crystal  space group  system  theory  remark  result
4H-SiC  P63mc  Al on Si's site next to interstitial F, on the hexagonal site of Si, net spin 0 μB at charge 0 and 1 μB at charge -1, in a metastable form at charge 0  HISS  one charge is never the lowest (negative U); from an extrapolated curve; such values missed their lab check  Franck–Condon relaxation energy in charge state -1 after a vertical transition from charge state 0 4.88 eV
rutile germania  P42/mnm  cadmium at the germanium position, net spin 2 μB at charge 0 and 1 μB at charge -1  r²SCAN  from an extrapolated curve; such values missed their lab check  Franck–Condon relaxation energy in charge state 0 after a vertical transition from charge state -1 0.49 eV; mean number of phonons emitted (Huang–Rhys factor) on relaxing in charge state 0 from the charge -1 geometry 6.5
wurtzite AlN  P63mc  Ge on Al's site next to a vacancy of N, net spin 1 μB at charge -1 and 0 μB at charge -2, in a metastable form at charge -2  r²SCAN  one charge is never the lowest (negative U); a lower electronic state was found; such values missed their lab check  Franck–Condon relaxation energy in charge state -1 after a vertical transition from charge state -2 0.95 eV; mean number of phonons emitted (Huang–Rhys factor) on relaxing in charge state -1 from the charge -2 geometry 26; effective phonon frequency ħΩ for charge state -1 in the -1/-2 configuration coordinate diagram 31 meV; Franck–Condon relaxation energy in charge state -2 after a vertical transition from charge state -1 0.81 eV; mean number of phonons emitted (Huang–Rhys factor) on relaxing in charge state -2 from the charge -1 geometry 22; effective phonon frequency ħΩ for charge state -2 in the -1/-2 configuration coordinate diagram 30 meV
zircon-type hafnium orthosilicate  -  nitrogen at the oxygen position, net spin 1 μB at charge +2 and 0 μB at charge +1, in a metastable form at charge +1  HISS  one charge is never the lowest (negative U); the same atoms are lower as another defect; such values missed their lab check  Franck–Condon relaxation energy in charge state +2 after a vertical transition from charge state +1 1.37 eV; mean number of phonons emitted (Huang–Rhys factor) on relaxing in charge state +2 from the charge +1 geometry 29; effective phonon frequency ħΩ for charge state +2 in the +2/+1 configuration coordinate diagram 42 meV; Franck–Condon relaxation energy in charge state +1 after a vertical transition from charge state +2 1.42 eV; mean number of phonons emitted (Huang–Rhys factor) on relaxing in charge state +1 from the charge +2 geometry 29; effective phonon frequency ħΩ for charge state +1 in the +2/+1 configuration coordinate diagram 43 meV
monoclinic hafnia  -  silicon at the hafnium position complexed with carbon at the oxygen position, on the O site with 4 Hf neighbours at a mean 2.20 Å, net spin 1 μB at charge +1 and 0 μB at charge 0  DD-r2SCAN  it has rearranged away from the named sites; one charge is never the lowest (negative U); such values missed their lab check  Franck–Condon relaxation energy in charge state +1 after a vertical transition from charge state 0 1.27 eV; mean number of phonons emitted (Huang–Rhys factor) on relaxing in charge state +1 from the charge 0 geometry 33; effective phonon frequency ħΩ for charge state +1 in the +1/0 configuration coordinate diagram 33 meV; Franck–Condon relaxation energy in charge state 0 after a vertical transition from charge state +1 1.19 eV; mean number of phonons emitted (Huang–Rhys factor) on relaxing in charge state 0 from the charge +1 geometry 33; effective phonon frequency ħΩ for charge state 0 in the +1/0 configuration coordinate diagram 31 meV
diamond cubic silicon  -  nitrogen interstitial complexed with a substitutional bismuth dopant, net spin 1 μB at charge +1 and 0 μB at charge 0  DD-r2SCAN  such values missed their lab check  Franck–Condon relaxation energy in charge state +1 after a vertical transition from charge state 0 0.29 eV; mean number of phonons emitted (Huang–Rhys factor) on relaxing in charge state +1 from the charge 0 geometry 29; effective phonon frequency ħΩ for charge state +1 in the +1/0 configuration coordinate diagram 10 meV; Franck–Condon relaxation energy in charge state 0 after a vertical transition from charge state +1 0.39 eV; mean number of phonons emitted (Huang–Rhys factor) on relaxing in charge state 0 from the charge +1 geometry 19; effective phonon frequency ħΩ for charge state 0 in the +1/0 configuration coordinate diagram 20 meV
rutile SnO2  P42/mnm  Cd on Sn's site, net spin 3 μB at charge +1 and 2 μB at charge 0, in a metastable form at charge 0  DD-r2SCAN  such values missed their lab check  Franck–Condon relaxation energy in charge state +1 after a vertical transition from charge state 0 0.63 eV; mean number of phonons emitted (Huang–Rhys factor) on relaxing in charge state +1 from the charge 0 geometry 12; effective phonon frequency ħΩ for charge state +1 in the +1/0 configuration coordinate diagram 43 meV; Franck–Condon relaxation energy in charge state 0 after a vertical transition from charge state +1 0.69 eV; mean number of phonons emitted (Huang–Rhys factor) on relaxing in charge state 0 from the charge +1 geometry 12; effective phonon frequency ħΩ for charge state 0 in the +1/0 configuration coordinate diagram 47 meV
wurtzite zinc(II) oxide  P63mc  antimony at the zinc position, net spin 0 μB at charge +3 and 1 μB at charge +2, in a metastable form at charge +3  HSE06  one charge is never the lowest (negative U); such values missed their lab check  Franck–Condon relaxation energy in charge state +3 after a vertical transition from charge state +2 0.96 eV; mean number of phonons emitted (Huang–Rhys factor) on relaxing in charge state +3 from the charge +2 geometry 18; effective phonon frequency ħΩ for charge state +3 in the +3/+2 configuration coordinate diagram 51 meV; effective phonon frequency ħΩ for charge state +2 in the +3/+2 configuration coordinate diagram 44 meV
Si2N2O  Cmc21  P on Si's site, net spin 0 μB at charge -1 and 1 μB at charge -2  r²SCAN  it has rearranged away from the named sites; one charge is never the lowest (negative U); such values missed their lab check  Franck–Condon relaxation energy in charge state -1 after a vertical transition from charge state -2 2.28 eV; mean number of phonons emitted (Huang–Rhys factor) on relaxing in charge state -1 from the charge -2 geometry 39; effective phonon frequency ħΩ for charge state -1 in the -1/-2 configuration coordinate diagram 55 meV; effective phonon frequency ħΩ for charge state -2 in the -1/-2 configuration coordinate diagram 26 meV; full width at half maximum of the emission band at 0 K for hole capture at charge -2 0.56 eV
α-quartz silicon dioxide  -  copper interstitial complexed with carbon at the oxygen position, net spin 1 μB at charge -2 and 0 μB at charge -3, in a metastable form at charge -2  r²SCAN  one charge is never the lowest (negative U); an unsure charge correction; such values missed their lab check  Franck–Condon relaxation energy in charge state -2 after a vertical transition from charge state -3 0.84 eV; mean number of phonons emitted (Huang–Rhys factor) on relaxing in charge state -2 from the charge -3 geometry 15; effective phonon frequency ħΩ for charge state -2 in the -2/-3 configuration coordinate diagram 43 meV; Franck–Condon relaxation energy in charge state -3 after a vertical transition from charge state -2 1.17 eV; mean number of phonons emitted (Huang–Rhys factor) on relaxing in charge state -3 from the charge -2 geometry 21; effective phonon frequency ħΩ for charge state -3 in the -2/-3 configuration coordinate diagram 47 meV
β-gallium(III) oxide  C2/m  oxygen monovacancy complexed with nitrogen at the oxygen position, on the O site with 3 Ga neighbours at a mean 1.91 Å and the O site with 4 Ga neighbours at a mean 2.01 Å, net spin 1 μB at charge 0 and 0 μB at charge -1, in a metastable form at charge -1  HSE06  one charge is never the lowest (negative U); such values missed their lab check  Franck–Condon relaxation energy in charge state 0 after a vertical transition from charge state -1 1.25 eV; mean number of phonons emitted (Huang–Rhys factor) on relaxing in charge state 0 from the charge -1 geometry 42; effective phonon frequency ħΩ for charge state 0 in the 0/-1 configuration coordinate diagram 25 meV; Franck–Condon relaxation energy in charge state -1 after a vertical transition from charge state 0 1.11 eV; mean number of phonons emitted (Huang–Rhys factor) on relaxing in charge state -1 from the charge 0 geometry 36; effective phonon frequency ħΩ for charge state -1 in the 0/-1 configuration coordinate diagram 25 meV
corundum (aluminum oxide)  -  platinum interstitial, net spin 0 μB at charge 0 and 1 μB at charge -1, in a metastable form at charge 0  HISS  one charge is never the lowest (negative U); from an extrapolated curve; such values missed their lab check  Franck–Condon relaxation energy in charge state -1 after a vertical transition from charge state 0 2.63 eV
wurtzite beryllia  P63mc  fluorine at the oxygen position, net spin 0 μB at charge -1 and 1 μB at charge -2  DD-r2SCAN  one charge is never the lowest (negative U); such values missed their lab check  Franck–Condon relaxation energy in charge state -1 after a vertical transition from charge state -2 2.04 eV; mean number of phonons emitted (Huang–Rhys factor) on relaxing in charge state -1 from the charge -2 geometry 27; effective phonon frequency ħΩ for charge state -1 in the -1/-2 configuration coordinate diagram 68 meV; Franck–Condon relaxation energy in charge state -2 after a vertical transition from charge state -1 1.75 eV; mean number of phonons emitted (Huang–Rhys factor) on relaxing in charge state -2 from the charge -1 geometry 25; effective phonon frequency ħΩ for charge state -2 in the -1/-2 configuration coordinate diagram 64 meV
ordered Hf0.5Zr0.5O2  Pc  fluorine at the oxygen position, on the O site with 1 Hf + 2 Zr neighbours at a mean 2.11 Å, net spin 0 μB at charge +1 and 1 μB at charge 0, in a metastable form at charge +1  r²SCAN  such values missed their lab check  Franck–Condon relaxation energy in charge state +1 after a vertical transition from charge state 0 0.75 eV; mean number of phonons emitted (Huang–Rhys factor) on relaxing in charge state +1 from the charge 0 geometry 15; effective phonon frequency ħΩ for charge state +1 in the +1/0 configuration coordinate diagram 40 meV; effective phonon frequency ħΩ for charge state 0 in the +1/0 configuration coordinate diagram 26 meV
rutile TiO2  P42/mnm  Ru on Ti's site, net spin 2 μB at charge +2 and 3 μB at charge +1  r²SCAN  depends on the cell's size; from an extrapolated curve; such values missed their lab check  Franck–Condon relaxation energy in charge state +2 after a vertical transition from charge state +1 0.52 eV; mean number of phonons emitted (Huang–Rhys factor) on relaxing in charge state +2 from the charge +1 geometry 11
bixbyite indium(III) oxide  Ia-3  fluorine interstitial, net spin 1 μB at charge 0 and 0 μB at charge -1  HISS  such values missed their lab check  Franck–Condon relaxation energy in charge state -1 after a vertical transition from charge state 0 1.78 eV
diamond (carbon)  -  hydrogen interstitial complexed with a substitutional aluminum dopant, net spin 0 μB at charge 0 and 1 μB at charge -1  DD-r2SCAN  the pair isn't bound at some charges; from an extrapolated curve; such values missed their lab check  Franck–Condon relaxation energy in charge state -1 after a vertical transition from charge state 0 2.96 eV
diamond-cubic germanium  Fd-3m  substitutional nitrogen dopant complexed with a substitutional aluminum dopant, net spin 1 μB at charge -1 and 0 μB at charge -2  DD-r2SCAN  one charge is never the lowest (negative U); such values missed their lab check  Franck–Condon relaxation energy in charge state -1 after a vertical transition from charge state -2 0.32 eV; mean number of phonons emitted (Huang–Rhys factor) on relaxing in charge state -1 from the charge -2 geometry 20; effective phonon frequency ħΩ for charge state -1 in the -1/-2 configuration coordinate diagram 16 meV; Franck–Condon relaxation energy in charge state -2 after a vertical transition from charge state -1 0.26 eV; mean number of phonons emitted (Huang–Rhys factor) on relaxing in charge state -2 from the charge -1 geometry 17; effective phonon frequency ħΩ for charge state -2 in the -1/-2 configuration coordinate diagram 15 meV
A-lanthana  -  cobalt at the lanthanum position, net spin 4 μB at charge 0 and 3 μB at charge -1  DD-r2SCAN  such values missed their lab check  Franck–Condon relaxation energy in charge state 0 after a vertical transition from charge state -1 1.34 eV; mean number of phonons emitted (Huang–Rhys factor) on relaxing in charge state 0 from the charge -1 geometry 29; effective phonon frequency ħΩ for charge state 0 in the 0/-1 configuration coordinate diagram 43 meV; Franck–Condon relaxation energy in charge state -1 after a vertical transition from charge state 0 1.32 eV; mean number of phonons emitted (Huang–Rhys factor) on relaxing in charge state -1 from the charge 0 geometry 32; effective phonon frequency ħΩ for charge state -1 in the 0/-1 configuration coordinate diagram 38 meV
zinc-blende gallium(III) arsenide  -  gallium monovacancy complexed with silicon at the arsenic position, net spin 1 μB at charge -1 and 0 μB at charge -2  HISS  one charge is never the lowest (negative U); such values missed their lab check  Franck–Condon relaxation energy in charge state -1 after a vertical transition from charge state -2 0.20 eV; mean number of phonons emitted (Huang–Rhys factor) on relaxing in charge state -1 from the charge -2 geometry 16; effective phonon frequency ħΩ for charge state -1 in the -1/-2 configuration coordinate diagram 12 meV; Franck–Condon relaxation energy in charge state -2 after a vertical transition from charge state -1 0.35 eV; mean number of phonons emitted (Huang–Rhys factor) on relaxing in charge state -2 from the charge -1 geometry 25; effective phonon frequency ħΩ for charge state -2 in the -1/-2 configuration coordinate diagram 13 meV
InGaZnO4  P2/m  F on O's site next to Li on Zn's site, with its cations ordered, on the O site with 3 In + 1 Zn neighbours at a mean 2.12 Å, net spin 2 μB at charge +2 and 1 μB at charge +1  HISS  from an extrapolated curve; such values missed their lab check  Franck–Condon relaxation energy in charge state +2 after a vertical transition from charge state +1 1.19 eV; mean number of phonons emitted (Huang–Rhys factor) on relaxing in charge state +2 from the charge +1 geometry 34
3C-gallium(III) phosphide  -  arsenic at the gallium position, net spin 1 μB at charge +1 and 0 μB at charge 0  HSE06  such values missed their lab check  Franck–Condon relaxation energy in charge state +1 after a vertical transition from charge state 0 0.18 eV; mean number of phonons emitted (Huang–Rhys factor) on relaxing in charge state +1 from the charge 0 geometry 6.3; effective phonon frequency ħΩ for charge state +1 in the +1/0 configuration coordinate diagram 27 meV; Franck–Condon relaxation energy in charge state 0 after a vertical transition from charge state +1 0.18 eV; mean number of phonons emitted (Huang–Rhys factor) on relaxing in charge state 0 from the charge +1 geometry 6.4; effective phonon frequency ħΩ for charge state 0 in the +1/0 configuration coordinate diagram 27 meV
rock-salt magnesia  -  nitrogen at the oxygen position, net spin 1 μB at charge +2 and 2 μB at charge +1  r²SCAN  one charge is never the lowest (negative U); a lower electronic state was found; one charge would lose its carrier to a band; from an extrapolated curve; such values missed their lab check  Franck–Condon relaxation energy in charge state +2 after a vertical transition from charge state +1 2.42 eV
β-Si3N4  P63/m  Ge on Si's site next to interstitial H, net spin 0 μB at charge +1 and 1 μB at charge 0  r²SCAN  it has rearranged away from the named sites; one charge is never the lowest (negative U); from an extrapolated curve; such values missed their lab check  Franck–Condon relaxation energy in charge state 0 after a vertical transition from charge state +1 3.24 eV
zinc-blende aluminum arsenide  -  aluminum monovacancy, net spin 2 μB at charge +1 and 3 μB at charge 0, in a metastable form at charge +1  DD-r2SCAN  the same atoms are lower as another defect; may be a broken-symmetry spin state; the spin is unsure; such values missed their lab check  Franck–Condon relaxation energy in charge state +1 after a vertical transition from charge state 0 0.20 eV; mean number of phonons emitted (Huang–Rhys factor) on relaxing in charge state +1 from the charge 0 geometry 16; effective phonon frequency ħΩ for charge state +1 in the +1/0 configuration coordinate diagram 11 meV; Franck–Condon relaxation energy in charge state 0 after a vertical transition from charge state +1 0.22 eV; mean number of phonons emitted (Huang–Rhys factor) on relaxing in charge state 0 from the charge +1 geometry 17; effective phonon frequency ħΩ for charge state 0 in the +1/0 configuration coordinate diagram 11 meV
zinc-blende cadmium telluride  -  titanium at the cadmium position, net spin 1 μB at charge +1 and 2 μB at charge 0  HISS  such values missed their lab check  Franck–Condon relaxation energy in charge state +1 after a vertical transition from charge state 0 0.31 eV; mean number of phonons emitted (Huang–Rhys factor) on relaxing in charge state +1 from the charge 0 geometry 20; effective phonon frequency ħΩ for charge state +1 in the +1/0 configuration coordinate diagram 14 meV; Franck–Condon relaxation energy in charge state 0 after a vertical transition from charge state +1 0.31 eV; mean number of phonons emitted (Huang–Rhys factor) on relaxing in charge state 0 from the charge +1 geometry 21; effective phonon frequency ħΩ for charge state 0 in the +1/0 configuration coordinate diagram 14 meV
wurtzite gallium(III) nitride  P63mc  hydrogen interstitial complexed with oxygen at the nitrogen position, net spin 1 μB at charge +1 and 0 μB at charge 0, in a metastable form at charge +1  HISS  one charge is never the lowest (negative U); the pair isn't bound at some charges; such values missed their lab check  Franck–Condon relaxation energy in charge state +1 after a vertical transition from charge state 0 1.10 eV; mean number of phonons emitted (Huang–Rhys factor) on relaxing in charge state +1 from the charge 0 geometry 25; effective phonon frequency ħΩ for charge state +1 in the +1/0 configuration coordinate diagram 40 meV; Franck–Condon relaxation energy in charge state 0 after a vertical transition from charge state +1 1.45 eV; mean number of phonons emitted (Huang–Rhys factor) on relaxing in charge state 0 from the charge +1 geometry 28; effective phonon frequency ħΩ for charge state 0 in the +1/0 configuration coordinate diagram 49 meV